formula	space group	theory	bulk modulus B [GPa]
Hf2CSi	P63/mmc	PET-OMAD-S (machine-learned potential)	160
Co2NiMgN	P4/mmm	PET-OMat-S (machine-learned potential)	155
CuAgN2C2O2	C2/m	DFT-LDA	30
Y2SnSe	R-3m	PET-OMat-S (machine-learned potential)	59
La2LuScO6	P-6m2	GGA-PBEsol	113
Ca2PI	R-3m	GGA-PBEsol	37
Sc2Ga2AlN5	R3m	PET-OMat-S (machine-learned potential)	151
L12 ZrPt3	Pm-3m	r²SCAN	243
Zr6MnFe2Rh3	Cmmm	MACE-MPA-0 (machine-learned potential)	143
Ga7P3As2Sb2	R3m	GFN1-xTB (tight binding)	61
LaEr2Tl	P4/mmm	MACE-MPA-0 (machine-learned potential)	48
TiRuGa	P-62m	GGA-PBEsol	194
Nb3AlC2N2	P3m1	GGA-PBEsol	208
Sc2Se3	C2/m	MACE-MPA-0+D3(BJ) (machine-learned potential)	54
Mg3CdO4	P-6m2	AM05	126
RbAuF6	R-3m	GGA-PBEsol	14
ZrZnGa2	P4/mmm	GGA-PBEsol	114
Zn2Si	Fm-3m	HSE	76
YZr3Al8	R3m	MACE-MPA-0 (machine-learned potential)	121
Ir5Tl	Cmmm	PET-OMat-S (machine-learned potential)	247
Ca2Y4Pt5Au	I4/mmm	GGA-PBEsol	92
CdHg2SeTe2	P3m1	PET-OMat-S (machine-learned potential)	36
Sc3RuGaAl2Ge2	Amm2	PET-OMat-S (machine-learned potential)	100
Sr2AgP	R-3m	GGA-PBEsol	29